Simulation summary

vdW-DF-cx gives a neutral Vac(O) center (site 1 of 4) in ordered Cd₀.₅Zn₀.₅WO₄ (P2, #3) (pure-element reservoirs, 24-atom supercell) (remark: doubtful: it includes the strain energy of another functional's geometry) a defect formation energy of 4.29 eV. PET-OMat-S (machine-learned potential) predicts that a neutral Vac(Nb) center in ordered Ta₀.₅Nb₀.₅P (Imm2, #44) (pure-element reservoirs, 36-atom supercell) has a defect formation energy of 3.78 eV. DFT (PBE) gives a neutral Si(Co) center in NiCoSi (F4̄3m, #216) (pure-element reservoirs, 24-atom supercell) a defect formation energy of -1.43 eV. DFT (PBE) predicts that a neutral O vacancy in TiFeO3 (R3c) (40-atom cell, from the pure elements) has a defect formation energy of 4.48 eV. DFT (r2SCAN) gives a neutral Vac(Ba) center (site 1 of 2) in Ti₂TaBa₃O₉ (P3̄m1, #164) (pure-element reservoirs, 30-atom supercell) a defect formation energy of 4.20 eV. DFT (r2SCAN) predicts that a neutral Hᵢ center in barium metatitanate (Amm2, #38) (pure-element reservoirs, 30-atom supercell) (remark: doubtful: it includes the strain energy of another functional's geometry) has a defect formation energy of 1.28 eV. DFT (PBEsol) predicts that a neutral Sn(Hf) center in ordered Sn₀.₅Si₀.₅HfO₄ (Immm, #71) (pure-element reservoirs, 36-atom supercell) (remark: doubtful) has a defect formation energy of 5.68 eV. DFT (LDA) predicts that a neutral Sn-on-In antisite in Ag5InSnSb (Pmm2) (32-atom cell, from the pure elements) (remark: doubtful: it includes the strain energy of another functional's geometry) has a defect formation energy of 0.26 eV. DFT (PBEsol) predicts that a neutral Sn-on-In antisite (site 2 of 3) in Au2In3Sn (R3m) (24-atom cell, from the pure elements) has a defect formation energy of 0.16 eV. DFT (PBEsol) gives a neutral Hᵢ center in Ti₈C₅ (R3̄m, #166) (pure-element reservoirs, 26-atom supercell) (remark: doubtful: it includes the strain energy of another functional's geometry) a defect formation energy of -1.27 eV. DFT (PBEsol) gives a neutral Sb vacancy in SrCuSb (P63/mmc) (24-atom cell, from the pure elements) a defect formation energy of 3.56 eV. DFT (r2SCAN) gives a neutral Vac(P) center (site 4 of 4) in SnCu₄P₁₀ (R3m, #160) (pure-element reservoirs, 30-atom supercell) a defect formation energy of 2.22 eV. DFT (r2SCAN) gives a neutral Vac(Ge) center in a sheet of GeSSe (pure-element reservoirs, 48-atom supercell) (remark: doubtful: it includes the strain energy of another functional's geometry) a defect formation energy of 2.28 eV. DFT (PBE) gives a neutral Vac(Ge) center (site 4 of 5) in ordered Ge₀.₆₂₅Si₀.₃₇₅ (P1, #1) (Si-rich case, periodic cell with 32 atoms) (remark: doubtful: it includes the strain energy of another functional's geometry) a defect formation energy of 2.67 eV. MACE-MPA-0+D3(BJ) (machine-learned potential) gives a neutral Vac(W) center (next to 6 Se) in tungsten sulfide selenide (P6̄m2, #187) (pure-element reservoirs, 24-atom supercell) a defect formation energy of 3.27 eV. DFT (LDA) gives a neutral Vac(O) center (next to 2 Nb and 1 Zr) in ordered Hf₀.₅Zr₀.₅NbO₄ (Pm, #6) (pure-element reservoirs, 24-atom supercell) (remark: doubtful: it includes the strain energy of another functional's geometry) a defect formation energy of 5.76 eV. DFT (r2SCAN) predicts that a neutral Vac(Se) center in ordered SnS₁.₅Se₀.₅ (P3m1, #156) (pure-element reservoirs, 24-atom supercell) (remark: doubtful: it includes the strain energy of another functional's geometry) has a defect formation energy of 1.57 eV. DFT (r2SCAN) gives a neutral Vac(Se) center (next to 3 Cd and 1 Zn) in Zn₃Cd₃Se₂Te₄ (P3m1, #156) (pure-element reservoirs, 36-atom supercell) (remark: doubtful: it includes the strain energy of another functional's geometry) a defect formation energy of 2.99 eV. DFT (r2SCAN) gives a neutral S vacancy in In3GaSe3S (P3m1) (32-atom cell, from the pure elements) (remark: doubtful: it includes the strain energy of another functional's geometry) a defect formation energy of 2.70 eV. DFT (PBEsol) gives a neutral Hᵢ center in ordered Zn₂Sn₀.₅Si₀.₅O₄ (I4̄, #82) (pure-element reservoirs, 28-atom supercell) a defect formation energy of 0.42 eV. DFT (PBEsol) gives a neutral As(Zn) center (4-fold site) in Zn₄MgCaAs₄ (P1̄, #2) (pure-element reservoirs, 30-atom supercell) a defect formation energy of 1.96 eV. MACE-MPA-0 (machine-learned potential) gives a neutral Vac(S) center in Ge₃SSeTe (P3m1, #156) (pure-element reservoirs, 24-atom supercell) a defect formation energy of 1.50 eV. DFT (PBE) gives a neutral Vac(Se) center in ordered CdSe₀.₅Te₀.₅ (P3m1, #156) (pure-element reservoirs, 36-atom supercell) a defect formation energy of 2.50 eV. PBEsol+D3(BJ) predicts that a neutral Cuᵢ center in GeSi₅C₆ (P3m1, #156) (pure-element reservoirs, 48-atom supercell) (remark: doubtful: it includes the strain energy of another functional's geometry) has a defect formation energy of 5.26 eV. SevenNet-0+D3(BJ) (machine-learned potential) predicts that a neutral Cuᵢ center in ordered W₀.₅Mo₀.₅SeTe (P3m1, #156) (pure-element reservoirs, 24-atom supercell) has a defect formation energy of 0.88 eV. DFT (r2SCAN) gives a neutral Sb vacancy (site 4 of 4) in InGa5As2Sb4 (P3m1) (36-atom cell, from the pure elements) (remark: doubtful) a defect formation energy of 3.11 eV. AM05 gives a neutral Liᵢ center in AlBP₂ (R3m, #160) (pure-element reservoirs, 28-atom supercell) (remark: doubtful: it includes the strain energy of another functional's geometry) a defect formation energy of 0.44 eV. DFT (PBE) gives a neutral Vac(N) center in willemite-II trisilicon tetranitride (Si-rich case, periodic cell with 28 atoms) a defect formation energy of 3.42 eV. DFT (PBEsol) predicts that a neutral Vac(Se) center in MgPbSeTe (R3m, #160) (pure-element reservoirs, 28-atom supercell) has a defect formation energy of 2.67 eV. DFT (PBE) gives a neutral Ga vacancy in wurtzite GaN (P63mc) (36-atom cell, N-rich) (remark: doubtful: it includes the strain energy of another functional's geometry) a defect formation energy of 6.68 eV. PET-MAD-S 1.6 (machine-learned potential) gives a neutral Vac(S) center in ordered Zr₀.₅Ti₀.₅SSe (P3̄m1, #164) (pure-element reservoirs, 24-atom supercell) (remark: doubtful: it includes the strain energy of another functional's geometry) a defect formation energy of 2.43 eV. DFT (PBEsol) predicts that a neutral Thᵢ center in Th₃Na (Pm3̄m, #221) (Na-rich case, periodic cell with 32 atoms) (remark: doubtful) has a defect formation energy of 0.57 eV.